First-principles data

Compound, Space group, System, Method, Remark, Result
amorphous HfO₂ with a surface OH density of 6.7 nm⁻², -, "N atom (bonded to 2 C and Si) of intact adsorbed SiH2(NMe2)2, coverage 0.84 per nm²", r²SCAN ΔSCF on r²SCAN+rVV10 geometries, "not checked against measurements; one small patch, and a learned potential made the glass", core-level N 1s binding-energy shift (relative to N bonded to 2 C and Si in gaseous SiH2(NMe2)2) -0.62 eV; initial-state part of the N 1s shift (relative to N bonded to 2 C and Si in gaseous SiH2(NMe2)2) 0.35 eV; final-state (screening) part of the N 1s shift (relative to N bonded to 2 C and Si in gaseous SiH2(NMe2)2) -0.97 eV
β-Si₃N₄(0001) slab terminated by 6.0 NH₂ and 6.0 NH per square nanometer of surface, -, "N atom (in a molecule with no bond to the surface; bonded to H, C and Si; one of 2 alike) of intact adsorbed SiH2(NHtBu)2, coverage 0.67 per nm²", HSE06 ΔSCF on r²SCAN+rVV10 geometries, not checked against measurements, "core-level N 1s binding-energy shift (relative to N bonded to H, C and Si in gaseous SiH2(NHtBu)2) -1.36 eV"
amorphous SiO2 between TaN(001) electrodes with 4.0 more O per nm², -, N atom (bonded to 5 Ta at 2.03 to 2.17 Å; 3.2 Å from the defect's centre; 2.7 Å into the electrode from the electrode's outer plane) at interstitial O (3.3 Å into the electrode from the electrode's outer plane) in a stack, r²SCAN ΔSCF, atoms' shifts narrowly missed their lab check; one small model of the interface; includes a wider rearrangement of the stack, N 1s core-level shift relative to the same atom in the defect-free structure -1.37 eV
"dimerized Si(100) (2×1) fully covered by OH/H pairs, one per dimer, with the OH groups in line along one side of the row", -, "N atom (in C11H24N3Zr; bonded to 2 C and Zr; accepting an H bond from O; one of 2 alike) of reacted ZrCp(NMe2)3 (turned into C11H24N3Zr (with H from the slab, on O)), coverage 0.85 per nm²", HSE06 ΔSCF on r²SCAN+rVV10 geometries, "not checked against measurements; the surface is metastable, as it has a lower form; other products may be lower", "ΔEB N 1s relative to ZrCp(NMe2)3 in the gas phase, N with 2 C and Zr neighbours, averaged over 3 atoms -0.68 eV"
amorphous Ta₂O₅ with a surface OH density of 4.7 nm⁻², -, "N atom (in C8H20N2OTa; bonded to C and Ta) of the adsorbed product of the step O-Ta(NtBu)(NEt2)2* + H2O → O-Ta(NtBu)(NEt2)(OH)* + HNEt2 (earlier: Ta(NtBu)(NEt2)3 binds at O-H and loses NEt2 as HNEt2), coverage 0.79 per nm²", HSE06 ΔSCF on r²SCAN+rVV10 geometries, "not checked against measurements; one small patch, and a learned potential made the glass; the surface is metastable, as it has a lower form; the product may have lower forms", core-level N 1s binding-energy shift (relative to N bonded to C and Ta in gaseous Ta(NtBu)(NEt2)3) 0.11 eV
H-terminated Ge(100)-(2×1) (one H per dimer atom), -, "N atom (in C6H18N3Sn; bonded to 2 C and Sn; one of 3 alike) of the adsorbed product of the step Ge-H* + Sn(NMe2)4 → Ge-Sn(NMe2)3* + HNMe2, coverage 0.78 per nm²", PBEsol ΔSCF on r²SCAN+rVV10 geometries, not checked against measurements; the product may have lower forms, XPS chemical shift of N 1s relative to nitrogen bonded to 2 C and Sn in gaseous tetrakis(dimethylamino)tin -1.22 eV
"dried amorphous SiO2, with strained, exposed Si and 1.4 free OH per nm²", -, "N atom (bonded to 2 C and Zr) of intact adsorbed ZrCp(NMe2)3, coverage 0.69 per nm²", PBEsol ΔSCF on r²SCAN+rVV10 geometries, "not checked against measurements; one small patch, and a learned potential made the glass; the surface is metastable, as it has a lower form; partly dissociated, with a bond stretched by over 18%; at best metastable, as a reacted form is lower", "ΔEB N 1s relative to ZrCp(NMe2)3 in the gas phase, N with 2 C and Zr neighbours, averaged over 3 atoms 1.62 eV"
bare (1̄11) surface of monoclinic ZrO₂, -, "N atom (bonded to N and C, and to Zr of the surface) of intact adsorbed benzotriazole, coverage 0.75 per nm²", HSE06 ΔSCF on r²SCAN+rVV10 geometries, "not checked against measurements; less sure, as electrons probably drifted into a level that the hole pulls down", core-level N 1s binding-energy shift (relative to N bonded to N and C in gaseous benzotriazole) 0.71 eV
"bare NiSi(010), in the setting Pnma, whose b is the shortest axis", -, "N atom (bonded to 2 C and Hf, and to Si of the surface) of intact adsorbed HfCp(NMe2)3, coverage 0.44 per nm²", r²SCAN ΔSCF on r²SCAN+rVV10 geometries, "not checked against measurements; the thin slab distorts; the surface is metastable, as it has a lower form", "core-level N 1s binding-energy shift (relative to N bonded to 2 C and Hf in gaseous HfCp(NMe2)3, a mean over 3 such atoms, after adding the adsorbate-free surface's work function) 1.43 eV; initial-state part of the N 1s shift (relative to N bonded to 2 C and Hf in gaseous HfCp(NMe2)3, a mean over 3 such atoms, after adding the adsorbate-free surface's work function) 3.46 eV; final-state (screening) part of the N 1s shift (relative to N bonded to 2 C and Hf in gaseous HfCp(NMe2)3, a mean over 3 such atoms, after adding the adsorbate-free surface's work function) -2.03 eV"
bare Co(0001), -, "N atom (in C2H6N; bonded to 2 C, and to 2 Co of the surface) of the adsorbed product of the step Ti(NMe2)4 → Ti(NMe2)3* + NMe2*, coverage 1.19 per nm²", PBEsol ΔSCF on r²SCAN+rVV10 geometries, not checked against measurements; the product may have lower forms, N 1s BE shift vs. N bonded to 2 C and Ti in Ti(NMe2)4(g) (adsorbate-free surface WF added) 0.35 eV
"Ru(0001), with a full layer of H in fcc hollows", -, "N atom (in C8H22N2Si; bonded to H, C and Si) of reacted SiH2(NHtBu)2 (turned into C8H23N2Si (with H from the slab, on Ru)), coverage 0.63 per nm²", r²SCAN ΔSCF on r²SCAN+rVV10 geometries, not checked against measurements; other products may be lower, "core-level N 1s binding-energy shift (relative to N bonded to H, C and Si in gaseous SiH2(NHtBu)2, after adding the adsorbate-free surface's work function) -0.05 eV; initial-state part of the N 1s shift (relative to N bonded to H, C and Si in gaseous SiH2(NHtBu)2, after adding the adsorbate-free surface's work function) 1.85 eV; final-state (screening) part of the N 1s shift (relative to N bonded to H, C and Si in gaseous SiH2(NHtBu)2, after adding the adsorbate-free surface's work function) -1.90 eV"
Si₂N₂O/Si(001) interface, -, N atom (bonded to 3 Si at 1.69 to 1.83 Å; 3.5 Å from the defect's centre; 0.3 Å into the Si from the interface) at an N vacancy (charge +1; 3.2 Å into the amorphous Si2N2O from the interface) in a stack, r²SCAN ΔSCF on HSE06 geometries, atoms' shifts narrowly missed their lab check; one small model of the interface; includes this model's interface dipole, core-level shift (CLS) of N 1s from its mean binding energy inside the pristine (defect-free) amorphous Si₂N₂O 0.63 eV
Si3N4 on Si(111), -, N atom (bonded to 3 Si at 1.71 to 1.76 Å; 3.9 Å from the defect's centre; 4.3 Å into the amorphous Si3N4 from the interface) at an N vacancy (charge +1; 3.6 Å into the amorphous Si3N4 from the interface) in a stack, r²SCAN ΔSCF on HSE06 geometries, atoms' shifts narrowly missed their lab check; one small model of the interface; atoms move off their sites, core-level shift (CLS) of N 1s from its mean binding energy inside the pristine (defect-free) amorphous Si₃N₄ 0.77 eV
wurtzite GaN, P6₃mc, "H interstitial defect neighboring Ca replacing Ga (Hᵢ–Ca(Ga)), charge 0, atom: N with 3 Ga at 1.89 to 1.90 Å and 1 Ca at 2.22 Å, 2.2 Å from the defect", HSE06 ΔSCF on r²SCAN geometries, such values missed their lab check, N 1s binding energy shift with respect to the pristine bulk -0.90 eV
MgO, Fm-3m, "B on Mg's site next to N on O's site, charge 0, atom: N with 1 B at 1.41 Å and 5 Mg at 2.12 to 2.28 Å, part of the defect", r²SCAN ΔSCF, such values missed their lab check, N 1s core-level shift with respect to N_O in the -1 charge state 2.48 eV; initial-state N 1s binding-energy shift with respect to the N_O defect with charge -1 2.24 eV; final-state contribution to the N 1s core-level shift relative to N on the O site in charge state -1 0.24 eV
wurtzite AlN, P63mc, "Ge on Al's site next to Zr on Al's site, charge 0, atom: N with 3 Al at 1.80 to 2.00 Å and 1 Zr at 2.01 Å, 2.0 Å from the defect", PBEsol ΔSCF on r²SCAN geometries, such values missed their lab check, N 1s binding energy shift with respect to the pristine bulk -1.35 eV
clean Al(111), -, "N atom (in C6H14N; bonded to 2 C, and to Al of the surface) of the adsorbed product of the step SiH3(NiPr2) → SiH3* + NiPr2*, coverage 0.91 per nm²", r²SCAN ΔSCF on r²SCAN+rVV10 geometries, not checked against measurements; the product may have lower forms, "ΔBE(N 1s) vs. N bonded to 2 C and Si in SiH₃(NiPr₂)(g) (adsorbate-free surface work function added) -2.54 eV; initial-state part of the N 1s shift (relative to N bonded to 2 C and Si in gaseous SiH3(NiPr2), after adding the adsorbate-free surface's work function) 0.04 eV; final-state (screening) part of the N 1s shift (relative to N bonded to 2 C and Si in gaseous SiH3(NiPr2), after adding the adsorbate-free surface's work function) -2.58 eV"
clean Cu(100), -, "N atom (in C6H18N3Sn; bonded to 2 C and Sn, and to Cu of the surface) of reacted Sn(NMe2)4 (split into C6H18N3Sn (on Cu) and C2H6N (on Cu)), coverage 0.99 per nm²", RPBE ΔSCF on r²SCAN+rVV10 geometries, not checked against measurements; other products may be lower, work-function-corrected N 1s binding energy shift (adsorbate-free surface Φ added) from N bonded to 2 C and Sn in tetrakis(dimethylamido)tin(IV) vapour -0.88 eV
hexagonal BN, -, "antisite N on the B sublattice neighboring Mg replacing B (N(B)–Mg(B)), at the measured lattice, charge -1, atom: N with 3 N at 1.39 to 1.52 Å, part of the defect", r²SCAN ΔSCF, such values missed their lab check, "N 1s binding energy shift with respect to the pristine bulk 2.05 eV; initial-state component of the nitrogen 1s XPS chemical shift, referenced to the defect-free host 2.34 eV; core-hole screening component of the nitrogen 1s XPS chemical shift vs. the defect-free crystal -0.29 eV"
nitrided SiO₂ layer on (112̄0)-oriented 4H-SiC, -, N atom (bonded to 3 Si at 1.75 to 1.77 Å; 5.1 Å from the defect's centre; 0.9 Å into the 4H-SiC from the interface) at interstitial H (charge -1; 3.5 Å into the amorphous SiO2 from the interface) in a stack, PBEsol ΔSCF on HSE06 geometries, atoms' shifts narrowly missed their lab check; one small model of the interface, N 1s core-level shift relative to the same atom in the defect-free structure -0.31 eV; initial-state contribution to the N 1s core-level shift relative to the same atom without the defect -0.34 eV; final-state contribution to the N 1s core-level shift relative to the same atom without the defect 0.03 eV
Al₂O₃-on-Al₀.₂₅Ga₀.₇₅N heterostructure with (0001) substrate orientation, -, N atom (bonded to 1 Al at 1.89 Å and 3 Ga at 1.95 to 1.97 Å; 3.9 Å from the defect's centre; 6.1 Å into the Al0.25Ga0.75N from the interface at the N face (000-1) of Al0.25Ga0.75N) at interstitial H (charge -1; 4.8 Å into the Al0.25Ga0.75N from the interface at the N face (000-1) of Al0.25Ga0.75N) in a stack, PBEsol ΔSCF on HSE06 geometries, atoms' shifts narrowly missed their lab check; one small model of the interface; the glass has partly ordered, "N 1s XPS peak shift towards higher binding energy from the mean peak position inside defect-free Al₀.₂₅Ga₀.₇₅N -0.27 eV; initial-state component of the N 1s binding-energy shift, referenced to the average peak position inside the pristine Al₀.₂₅Ga₀.₇₅N -0.27 eV; total N 1s BE shift minus its initial-state part (ref. mean line inside defect-free Al₀.₂₅Ga₀.₇₅N) 0.00 eV"
hydroxylated bixbyite In₂O₃(111) substrate with 3.4 × 10¹⁴ bridging OH groups/cm², -, "N atom (in C9H17N2Zr; bonded to 2 C and Zr, and to In of the surface) of the adsorbed product of the step O-H* + ZrCp(NMe2)3 → O-Zr(C5H5)(NMe2)2* + HNMe2, coverage 0.56 per nm²", PBEsol ΔSCF on r²SCAN+rVV10 geometries, not checked against measurements; the product may have lower forms, "ΔEB N 1s relative to ZrCp(NMe2)3 in the gas phase, N with 2 C and Zr neighbours, averaged over 3 atoms -0.13 eV"
"bare θ-TaN(0001), ending in Ta", -, "N atom (in C4H12NSi; bonded to 2 C and Si, and to Ta of the surface) of reacted SiMe3(NMe2) (split into C4H12NSi (on Ta), CH2 (on Ta) and H (on Ta)), coverage 1.12 per nm²", RPBE ΔSCF on r²SCAN+rVV10 geometries, "not checked against measurements; the surface is metastable, as it has a lower form; other products may be lower", "core-level N 1s binding-energy shift (relative to N bonded to 2 C and Si in gaseous SiMe3(NMe2), after adding the adsorbate-free surface's work function) 0.29 eV"
Al₀.₂₅Ga₀.₇₅N coherently grown on (0001)-oriented GaN, -, N atom (bonded to 1 Al at 1.90 Å and 3 Ga at 1.94 to 1.98 Å; 3.2 Å from the defect's centre; 1.0 Å into the Al0.25Ga0.75N from the interface at the Ga face (0001) of GaN) at an N vacancy (charge +1; 1.0 Å into the Al0.25Ga0.75N from the interface at the Ga face (0001) of GaN) in a stack, HSE06 ΔSCF, atoms' shifts narrowly missed their lab check; one small model of the interface; the alloy is an ordered stand-in; includes this model's interface dipole, N 1s XPS peak shift towards higher binding energy from the mean peak position inside defect-free GaN 0.42 eV